Calculated properties

compound; case; theory; remark; result
cubic aluminum phosphide; substitutional barium on the aluminum site (Ba_Al); r2SCAN with HSE06 band edges; "not converged with the cell's size; a charge may not be stable; an unsure finite-size correction; this method missed its lab check"; "transition level above valence band (+3/+1) 0.00 eV; transition level below conduction band (+3/+1) 2.28 eV"
a single Ag adatom on Au(100); -; PBEsol; the same calculation in r2SCAN+rVV10 missed its lab check on metal adatoms; adsorption energy from the free atom (negative if bound) -2.836 eV